PBEsol gives BePbZnCdS4 (I-4) a static dielectric constant ε0 of 13.0.
r2SCAN-L predicts that trigonal ordered TaMoS₃.₅Se₀.₅ (P3m1) has an electronic DOS in a window of about ±0.4 eV centered on the Fermi energy of 0.341 states/eV per atom.
PET-OMAD-S+D3(BJ) (machine-learned potential) gives trigonal SrCa₂P₂ (P-3m1) a bulk elastic modulus of 43 GPa.
PBEsol gives Ti2MoCu (P4/mmm) (on the lattice of Ti2MoAl) a calculated Eg of 0.00 eV.
PET-MAD-S 1.6 (machine-learned potential) gives orthorhombic Ag₄Al₃ (Immm) ((001)-plane biaxial strain: +2%) an E_strained − E_unstrained of 4.316 meV atom⁻¹ and a direction-averaged in-plane stress σip (positive for tension) of 2.113 GPa.
r²SCAN gives monoclinic ordered Ba₀.₅Ca₀.₅AgAs₀.₂₅P₀.₇₅ (Cm) a mean separation ⟨d⟩ between arsenic and its 3 closest neighbors of 2.620 Å and a mean separation ⟨d⟩ between phosphorus and its 3 closest neighbors of 2.556 Å.
PET-OMat-S (machine-learned potential) predicts that orthorhombic HfTiW (Imma) has a volume per atom of 18.4 Å3/atom.
r²SCAN predicts that triclinic ordered Si₂.₂₅Ge₀.₇₅N₄ (P1) has a mean separation ⟨d⟩ between germanium and its 4 closest neighbors of 1.832 Å.
HISS+SOC predicts that orthorhombic Zr₂CN (Pmma) has an electronic DOS in a window of about ±0.2 eV centered on the Fermi energy of 0.333 states/eV per atom.
PBEsol predicts that SrMgSn2Al (I-4m2) has a ΔEf of -0.36 eV atom⁻¹.
HSE06 gives rhombohedral Y₂GeS (R-3m) (remark: without LO-TO splitting) a highest-frequency Γ mode without LO–TO splitting of 241 1/cm.
PBEsol predicts that CdIn4Sb4S (R3m) has a bulk elastic modulus of 44 GPa.
r2SCAN+D3(BJ) gives trigonal ZrTaSnSe₆ (P3m1) a theoretical density of 6.503 g/cc, a nearest-neighbor distance averaged over all atoms of 2.661 Å, a unit-cell edge length a of 3.701 Å, a unit-cell parameter c of 18.61 Å and an average of the 6 shortest interatomic distances from the Zr site of 2.673 Å.
r²SCAN predicts that monoclinic Sc₄GeSe₂O (P2/m) has a volume per atom of 18.2 Å3/atom.
rev-vdW-DF2 predicts that tetragonal YSc₂InP (P4/mmm) has a volume per atom of 24.8 Å3/atom.
vdW-DF-cx gives tetragonal Hf₃MoN₄ (I4/mmm) an electronic DOS in a window of about ±0.2 eV centered on the Fermi energy of 0.519 states/eV per atom.
r²SCAN gives hexagonal TiCo₅ (P-62m) (remark: doubtful) a ΔEf of -0.04 eV atom⁻¹.
PET-OMAD-S+D3(BJ) (machine-learned potential) predicts that monoclinic Sb₃GaSe₂S₂Te₂ (Cm) has an arithmetic mean of the Voigt and Reuss shear moduli of 19.82 GPa, a Young's modulus E in the Hill approximation of 50.53 GPa, a highest phonon frequency at q = 0 for the cell used in the calculation of 265.4 1/cm and a VRH Poisson's ratio of 0.275.
r2SCAN+rVV10 predicts that tetragonal Nb₂RuNiSn₂ (I-42d) has an effective mass of electrons of 0.70 m0.
PBEsol predicts that RhCu2Al3 (P-3m1) has a volume per atom of 13.0 Å3/atom.
PBEsol predicts that SrSnC (P4/nmm) has a ΔEf of 0.32 eV atom⁻¹.
PBEsol predicts that monoclinic Sr₂Ni₂In₅Sn (C2) has a volume per atom of 23.7 Å3/atom.
WC gives RbIrS2 (R3m) a hole effective mass (harmonic mean over directions) of 0.944 m0.
rVV10 gives monoclinic BiSAt (P2₁/m) a ΔEf of -0.50 eV atom⁻¹.